First-principles data

When Sr on Al's site in wurtzite AlN (P63mc) (charge 0, spin 1/2, about Cs symmetry, nucleus: N with 3 Al at 1.90 to 1.93 Å and 1 Sr at 2.28 Å, with the most spin) is calculated with DD-PBE0 on HSE06 geometries, the isotropic ¹⁴N hyperfine coupling a is 24.6 MHz, the axial ¹⁴N hyperfine coupling b (A∥ = a + 2b) is 36.1 MHz, the quadrupole coupling eQVzz/h of ¹⁴N is 4.87 MHz and the net spin on the atom (in its Voronoi cell) is 0.751 electrons. When the zirconium-oxygen pair (Zr_Hf–O_i) in m-HfO2 (charge -1, spin 1/2, about C1 symmetry, nucleus: Hf with 8 O at 2.06 to 2.31 Å, 2.1 Å from the atom with the most spin) is calculated with r2SCAN on HSE06 geometries (remark: this charge is never the stable one; the isotropic part lacks core polarization), the isotropic ¹⁷⁷Hf hyperfine coupling a is -25.2 MHz and the axial ¹⁷⁷Hf hyperfine coupling b (A∥ = a + 2b) is -0.59 MHz. When *CH3CH2I → *C2H5 + *I on Mo(110) predosed with bromine to 5.3 atoms nm⁻² (slab cell with a surface area of 1.12 nm²) is calculated with RPBE//rev-vdW-DF2 (remark: not checked against measurements; the layer rearranges into a higher form than its reference, and a lower one may exist), the reaction energy (each species adsorbed separately) is -0.73 eV. We ran DD-RSH-CAM + a hydrogenic model with r2SCAN's band mass on a gold interstitial defect (Au_i) in CdTe (remark: a lower state may be missing; spin-orbit coupling matters here, and is left out; less sure for a partly filled d or f shell; this method missed its lab check) and found that its transition level above valence band (+1/0) is 1.95 eV and its transition level below conduction band (+1/0) is 0.01 eV. We ran r2SCAN on r2SCAN+rVV10 geometries on an O atom (bonded to C; O-C 1.14 Å; one of 2 alike) of intact adsorbed dicobalt hexacarbonyl tert-butylacetylene on bare (0001)-oriented β-Si3N4 surface (adsorption density 0.67 nm⁻²) (remark: the surface is metastable, as it has a lower form; partly dissociated, with a bond stretched by over 18%; at best metastable, as a reacted form is lower; a bond of the surface opens) and found that its Bader charge of O (ground state) is -1.11 e. We ran r2SCAN meta-GGA on a Zn atom (bonded to 4 O; 3.77 Å from the defect) at an O vacancy holding one H (charge -1; as H on metal; the missing O was bonded to 1 In, 1 Ga and 2 Zn; nearest metals Ga at 1.7 Å, Zn at 1.9 Å, Zn at 1.9 Å, In at 2.6 Å and Ga at 3.2 Å) in a-InGaZnO (In:Ga:Zn = 4:2:3) (remark: not checked against measurements; a learned potential made the glass; metals trap two of the electrons, and in HSE06 such forms are almost never as stable as charge +1; without the cell's charged background, about 0.2 eV higher per unit of positive charge; with the core hole its sign may differ) and found that its initial-state Zn 1s binding-energy shift (relative to its element's mean in the defect-free film) is -0.07 eV and its initial-state Zn 1s binding-energy shift (relative to the same atom without the defect) is -0.01 eV. We ran rev-vdW-DF2 on the reaction SiH2Cl2* → SiHCl2* + H* on Si-terminated NbSi2(10-12) precovered with 7.8 CH3 per nm² (1.53 nm² cell) (remark: this method missed its lab check on clean surfaces' barriers; the surface itself rearranges; it may split as it lands; the layer rearranges into a higher form than its reference, and a lower one may exist; may include a further rebuilding of the surface; the barrier may be far too high, as the top wasn't joined to the reactant; no saddle, as the path falls straight to the products) and found that its energy of the proposed path's top above the adsorbed reactant is 0.68 eV. When one H2 molecule in glassy Y2O3 (lowest-energy site in one cell, centered 2.28 Å from the nearest atom of the pristine glass, shortest contact H–O 2.05 Å) is calculated with r2SCAN on r2SCAN+rVV10 geometries (remark: not checked against measurements; a learned potential made the glass; for the intact gas, which may also react with the glass), the solution energy (from the free gas, negative if bound) is 0.19 eV. We ran HSE06 hybrid DFT on Zn interstitial near the amorphous HfO2/amorphous InGaZn4O7 interface (0.5 Å into the amorphous HfO2 from interface 2, bonded to 5 O at charge +2, Fermi level at the VBM of amorphous InGaZn4O7, against hcp Zn) (remark: one site in one model; a hybrid's energy for a metal is a doubtful reference; not checked against measurements) and found that its formation energy (charge +2) is -5.95 eV. We ran optB88-vdW//rev-vdW-DF2 on Al(N(CH3)2)2(EtCp) adsorbed on Al-terminated NiAl(100) (remark: the same calculation in rev-vdW-DF2 missed its lab check on binding energies; an adsorbate's ring lies on the surface, and has nearly left its metal; some starts fell apart, so it may be short-lived) and found that its harmonic free energy of adsorption at 10 Pa (200 °C) is -2.56 eV, its harmonic free energy of adsorption at 10 Pa (300 °C) is -2.17 eV and its harmonic free energy of adsorption at 10 Pa (400 °C) is -1.79 eV. When rhodium cyclo[CCH2CH2CHCHCH2CH2CH] fragment on Rh(211) with a 15.0 O/nm² precoverage (slab cell with a surface area of 1.07 nm²) is calculated with rev-vdW-DF2 (remark: this method missed its lab check on clean surfaces; the surface itself rearranges; the search may have missed a lower arrangement of the layer), the formation energy (against Rh(s), CH4(g) and H2(g)) is 7.54 eV. We ran transition-state theory on HSE06-D3(BJ)//r2SCAN+rVV10 with a CCSD(T) cluster correction on the reaction O-GaMe2* + MeNH2 → O-GaMe(NHMe)* + CH4 (co-reactant's ligand exchange; following O-H* + GaMe3 → O-GaMe2* + CH4; the grafted Ga is bonded to one O and one OH of the surface) on α-cristobalite SiO2(101) with a single-silanol density of 4.9 nm⁻² (A_cell = 1.63 nm²) (remark: r2SCAN+rVV10 missed its lab check on barriers) and found that its log10 of the rate constant of crossing the barrier in s⁻¹ (from the adsorbed state, 100 °C) is -7.0, its log10 of the rate constant of crossing the barrier in s⁻¹ (from the adsorbed state, 200 °C) is -3.0, its log10 of the rate constant of crossing the barrier in s⁻¹ (from the adsorbed state, 300 °C) is -0.3 and its log10 of the rate constant of crossing the barrier in s⁻¹ (from the adsorbed state, 400 °C) is 1.5. We ran HSE06 hybrid DFT on an O vacancy with added H near the interface of monoclinic HfO2(001) on amorphous SiO2 (0.5 Å into the monoclinic HfO2 from interface 2) (remark: one site in one model; the passivant doesn't stay bonded at the defect; its depth differs with its charge) and found that its net spin moment (charge state +2) is 1 μB, its length of the H atom's shortest bond, to O (charge state +2) is 0.964 Å, its intrinsic atomic orbital (IAO) charge of the H atom (charge state +2) is 0.44 e and its largest Hirshfeld spin of one atom, on Si (charge state +2) is 0.69 μB. When the band of the antisymmetric C-H stretch of CH3 bonded to Si (6 modes per cell) at the reacting site after the step O-H* + SiMe3(NMe2) → O-SiMe3* + HNMe2 on ZrO2(001) (monoclinic, hydroxylated, 7.5 bridging OH/nm²) (1.1 nm² per periodic cell) is calculated with DFT (PBEsol) (remark: the product may have lower forms), the mean length of the stretching bonds is 1.104 Å. We ran HISS on chromium incorporated on the magnesium sublattice (CrMg) in MgO (total magnetic moment 3 μB for q = +1 and 4 μB for q = 0) (remark: such barriers missed their lab check, and real ones can be far lower) and found that its Marcus capture barrier (electron capture at charge +1) is 0.17 eV, its classical capture barrier from the configuration-coordinate curves (hole capture at charge 0) is 1.83 eV and its Marcus capture barrier (hole capture at charge 0) is 1.30 eV. When chromium incorporated on the vanadium sublattice (Cr_V) in V2N (P-31m, no. 162) is calculated with RPBE on r2SCAN geometries (remark: not checked against measurements), the solution energy (against bulk Cr and bulk V) is 0.92 eV.